Simulation summary

Q: What does r2SCAN+rVV10//rev-vdW-DF2 give for the reaction Rh(chd)* + O* → Rh* + cyclo[CH(O)CHCH2CH2CHCH]* on Rh(100) (chd: 1,3-cyclohexadiene) (remark: the same calculation in rev-vdW-DF2 missed its lab check; the saddle is only one stage's, and another may be higher; a lower path, on which other bonds change too, may exist; the barrier may be too low, as DFT didn't follow the whole path; the barrier may be far too high, as the path may not begin at the reactant's lowest pose; DFT didn't follow the whole path)?
A: The activation barrier from reactants adsorbed at infinite separation is 1.80 eV.

Task: estimate the RPBE//rev-vdW-DF2 result for the reaction Mo((CH3)3CN)2(N(CH3)2)2* + O* → Mo((CH3)3CN)2(CH3NCH2)(N(CH3)2)* + OH* on Mo(321) precovered with 7.8 O per nm² (1.67 nm² cell) (remark: the layer rearranges into a higher form than its reference, and a lower one may exist; it may split as it lands).
Answer: activation barrier from reactants adsorbed at infinite separation 1.92 eV

Task: estimate the RPBE//rev-vdW-DF2 result for the Langmuir–Hinshelwood step cyclo[C(CH2CH3)(O)CHCCHCH](a) + O(a) → cyclo[C(CH2CH3)(O)CHCCCH](a) + OH(a) over Ir(100).
Answer: activation barrier from reactants adsorbed at infinite separation 1.27 eV

Task: estimate the optB88-vdW//rev-vdW-DF2 result for the reaction Ru(chd)(CO)3* + O* → Ru(chd)(CO)2* + CO2* on Ru(10-15) (chd: 1,3-cyclohexadiene) (remark: the same calculation in rev-vdW-DF2 missed its lab check; the barrier may be far too high, as the path may not begin at the reactant's lowest pose; only an estimate, as no saddle converged).
Answer: activation barrier from reactants adsorbed at infinite separation 1.44 eV